DFT results

| crystal | symmetry | system | functional | remark | result |
|---|---|---|---|---|---|
| HfF4(100) | - | reaction Hf* + 4 F* + 2 SiI4(g) → Hf vacancy + HfF2I2(g) + 2 SiFI3(g) at a top Hf atom (originally bonded to 6 F), 1.52 nm² cell | HSE06-D3(BJ)//r2SCAN+rVV10 | r2SCAN+rVV10 missed its lab check on which materials etch | overall energy of reaction per atom etched 2.93 eV |
| gas-phase reaction Ge(NMe2)4 → GeH(NMe2)3 + MeN=CH2 | - | - | PBE0-D3(BJ) | not checked against measurements | one-step enthalpy of the transition state relative to the reactants at 298 K 297.5 kJ/mol; entropy change from reactants to transition state at 298 K and 1 bar, one step 8 J/(mol K) |
| beta-Ga2O3 | - | Os(Ga) defect, ground-state configuration in each charge state | DD-r2SCAN | the supercell may bias an open shell's anisotropy; not checked against measurements | dE_f/dε_∥ ((001) biaxial strain, tension positive, charge state +1, E_F = E_VBM) -64 meV/%; slope of defect formation energy vs. tensile strain, uniaxial stress along [100], charge +1, Fermi level at the valence band edge 7 meV/% |
| amorphous 3:2:1 indium-gallium-zinc oxide | - | In atom (neighbours O at 2.09, 2.13, 2.15, 2.18 and 2.19 Å; nearest metal In at 3.24 Å; 2.34 Å from the defect) at an O vacancy (charge +1; the missing O was bonded to 3 In; nearest metals In at 2.1 Å, In at 2.2 Å, In at 2.3 Å, Ga at 3.0 Å and Ga at 3.4 Å) | DFT-r2SCAN | not checked against measurements; a learned potential made the glass; it may ionize in a larger cell; this method's Ga and In couplings were 30 to 70% too small in two measured radicals; the isotropic part lacks core polarization; this form is never the stable one in HSE06 | a_iso(¹¹⁵In) 175 MHz; ¹¹⁵In hyperfine coupling tensor principal component (smallest in magnitude) 166 MHz; intermediate-magnitude principal value of the ¹¹⁵In hyperfine tensor 168 MHz; largest-magnitude eigenvalue of the In-115 hyperfine matrix 192 MHz |
| amorphous TiO2 with 4.1 OH/nm² | - | reaction O-H* + Hf(NMe2)4 → O-Hf(NMe2)3* + HNMe2 (Hf(NMe2)4 = tetrakis(dimethylamido)hafnium) at a full inhibitor layer of acetic acid (bound by AcOH + OH* → C2H3O2* + H2O; 4.1 per nm²), less one molecule per cell,, 1.46 nm² slab cell, gas phase at 10 Pa | transition-state theory on optB88-vdW//r2SCAN+rVV10 | not checked against measurements; one patch of a glass that a learned potential made; with estimated vibrations | Arrhenius-form activation energy for release of the gaseous product from the surface at 250 °C 0.62 eV; common logarithm of k_des in s⁻¹ for the volatile product at 250 °C 12.0 |
| CH3CH2CH2C* → CH3CH2CHC* + H* on Ir(211) | - | - | r2SCAN+rVV10//rev-vdW-DF2 | not checked against measurements | ΔE of reaction with adsorbates at infinite separation -0.43 eV |
| *CH2C(C)CH2 + *O → *CH2C(C)CH + *OH on Mo(111) | - | - | harmonic transition-state theory on optB88-vdW//rev-vdW-DF2 | the same calculation in rev-vdW-DF2 missed its lab check on barriers | common logarithm of the rate constant of the forward reaction in s⁻¹ per site, at 200 °C and unit coverages 3.9; common logarithm of the rate constant of the forward reaction in s⁻¹ per site, at 300 °C and unit coverages 5.4; common logarithm of the rate constant of the forward reaction in s⁻¹ per site, at 400 °C and unit coverages 6.5; log10 k_b (s⁻¹ per site, unit coverages) at 300 °C 7.1 |
| the second intermediate in the aqueous cleavage of the Si-N bond of Si(NH2)3-NHSiH3 (a cluster model of silicon nitride) by H3PO4 with H3O⁺ | - | 3 further explicit waters, etchant at 1 mol/L, its parts already together, associative path; at this point: adduct | B3LYP-D4/C-PCM | - | Si-N bond distance (bond to the leaving group) 1.706 Å; internuclear separation R(Si–O) of the new bond 1.645 Å; angle between the newly bound group and the leaving group at the reaction center 125 ° |
| gas-phase dissociative ionization e⁻ + MeNHNH2 → N2H3 + CH3⁺ + 2 e⁻ | - | parent molecule: methylhydrazine | ωB97M-V//ωB97X-D3(BJ) | - | thermodynamic threshold (T = 0 K) 12.49 eV |
| O vacancy near the a-HfO2/monolayer-MoS2 interface | - | at a depth of 1.1 Å in amorphous HfO2 from interface 1 | TASK | one site in one model; shallow levels aren't counted; the defect moves or rebonds away from this site; a lower structure may be missing | thermodynamically stable charge state over the entire 1L-MoS2 band gap 2 e |
| substitutional F on the O site in amorphous Ga-Zn-O (Ga:Zn = 1:1) | - | O site, first coordination shell in the undefected structure: 2 Ga (1.83, 1.84 Å) + 1 Zn (1.98 Å) | DFT-HSE06 | a learned potential made the glass; not checked against measurements; one site in one model | O vacancy filling energy relative to ½F2 (q = 0 empty, q = +1 filled, E_F at the CBM, negative if exothermic) -3.60 eV; O vacancy filling energy relative to ½F2 (q = +2 empty, q = +1 filled, E_F at the CBM, negative if exothermic) -5.59 eV |
| H atom transfer from adsorbed CH3CHCH2 to the Al-terminated RuAl(100) surface, leaving CH3CCH2* | - | - | rev-vdW-DF2 | - | carbon-hydrogen distance in the activated complex (bond being broken) 1.46 Å; TS imaginary mode frequency with a frozen slab (absolute value) 568 1/cm; transition-state net Bader charge of the adsorbate -1.47 e; ZPE correction to the forward barrier -0.15 eV |
| clean Ru(0001) | - | band of the antisymmetric deformation of CH3 bonded to three Ru (the lower in wavenumber of 2 such; one mode per cell) at the reacting site before the step Me* + H* → CH4 (earlier: CH4 dissociates at a bond to H), lateral cell size 1.0 nm² | rev-vdW-DF2 | such values missed their lab check in r2SCAN+rVV10 | harmonic frequency 1253 1/cm |
| neutral Si–Ge bond hydrolysis in SiH(SiH3)2–GeH3 (SiGe cluster model) in water | - | 3 additional explicit water molecules, pure water, direct pathway without an adduct | LC-ωPBE-D3(BJ)/SMD//B3LYP-D4 | this method missed its lab check; the change with temperature is unreliable; ωB97M-V's barriers for Ge and SiGe are far above those from measured etch rates | per-bond log10 TST rate (rate in s⁻¹) in water alone at T = 80 °C -10.5; per-bond log10 TST rate (rate in s⁻¹) in water alone at T = 160 °C -7.6 |
| fluorine substituting for oxygen in amorphous indium gallium zinc oxide (In:Ga:Zn = 3:1:1) | - | where the host O had one 1.91 Å bond to Zn and two bonds to In of 2.02 and 2.03 Å | HSE06 (relaxed in HSE06) | a learned potential made the glass; not checked against measurements; one site in one model; the ion has left its site, so it's more like an interstitial near a neutral vacancy; includes a lasting rearrangement of the glass | transition level ε(+1/-1) measured down from the CBM -1.13 eV |
| amorphous 1:2:1 indium-gallium-zinc oxide | - | O atom (bonded to 1 In and 2 Ga; 3.03 Å from the defect) at an O vacancy holding one H (charge +1; as H on metal; the missing O was bonded to 3 In and 1 Ga; nearest metals In at 1.9 Å, In at 2.5 Å, In at 2.6 Å, Ga at 2.7 Å and Zn at 3.0 Å) | LAK on r2SCAN geometries | such values missed their lab check; a learned potential made the glass; includes a lasting rearrangement of the glass | ¹⁷O quadrupolar coupling constant C_Q 5.07 MHz |
| H-Si(111) surface with each top Si atom singly terminated | - | etch step (*Si)3Si• + CH3Cl(g) → (*Si)3SiCl + CH3(g) (the dangling bond taking Cl from CH3Cl), periodic slab with a lateral area of 1.15 nm² | transition-state theory on RPBE//r2SCAN+rVV10 | r2SCAN+rVV10 missed its lab check on barriers; semilocal DFT tends to lower or remove radicals' barriers | log10 of the forward rate per vacant site (s⁻¹) from the gas at a reactant partial pressure of 1 Torr and 25 °C -2.8; log10 of the forward rate per vacant site (s⁻¹) from the gas at a reactant partial pressure of 1 Torr and 250 °C -0.1; log10 of the forward rate per vacant site (s⁻¹) from the gas at a reactant partial pressure of 1 Torr and 600 °C 1.7 |
| the reaction SiHF2* → SiHF* + F* on Si-terminated tetragonal MoSi2(112) | - | - | harmonic transition-state theory on r2SCAN+rVV10//rev-vdW-DF2 | the same calculation in rev-vdW-DF2 missed its lab check on barriers; the saddle is mainly another motion than the bond's breaking | log₁₀ of the forward rate constant k_f (s⁻¹) at 200 °C 8.0; log₁₀ of the forward rate constant k_f (s⁻¹) at 300 °C 8.7; log₁₀ of the forward rate constant k_f (s⁻¹) at 400 °C 9.2; log10 k_b (s⁻¹ per site, unit coverages) at 300 °C 6.5 |
| wurtzite AlN | P6_3mc, hexagonal | Mg(Al)–V(N) pair, ground-state configuration in each charge state | DFT-HSE06 | not checked against measurements | P_min (q = 0), lowest principal value of the elastic dipole tensor P_ij (P > 0 for expansion) 2.3 eV; middle principal value of the elastic dipole tensor P_ij at q = 0 (positive = expands the crystal) 3.9 eV; largest principal value of the elastic dipole tensor in charge state 0 (positive for lattice expansion) 4.6 eV |
| 4H-SiC(0001), with one H on each top Si atom | - | reaction Si-H* + HfCl4 → Si-HfCl3* + HCl, 0.98 nm² cell | ωB97M-V//r2SCAN+rVV10 | r2SCAN+rVV10 missed its lab check on barriers; on the hexagonally stacked one of this polytype's two terraces | energy barrier with respect to the adsorbed state 2.90 eV; transition-state energy relative to the separated reactants 2.49 eV |
| isolated system of one neutral germanium atom and one neutral rhenium atom | - | collision treated classically, repulsive wall only, lowest state found, as a function of relative translational energy | scalar-relativistic MP2 | not checked against measurements; less sure, as one determinant describes the pair poorly | momentum-transfer cross section at 100 eV 4.59 Å² |
| CoH(CO)2 → CoH(CO) + CO (gas phase) | - | - | B2GP-PLYP-D3(BJ)//ωB97X-D3(BJ) | not checked against measurements | bond dissociation energy at 0 K 0.88 eV |
| RuCpEt(CO)2 adsorbed on bare W(110) | - | coverage 0.88 × 10¹⁴ cm⁻², molecular state | rev-vdW-DF2 | - | shortest C(adsorbate)-W(surface) bond length 2.06 Å |
| gas-phase dissociative attachment (e + RuF(OH) → OH⁻ + RuF) | - | - | r2SCAN-D4//ωB97X-D3(BJ) | not checked against measurements | thermodynamic threshold (T = 0 K) 2.66 eV |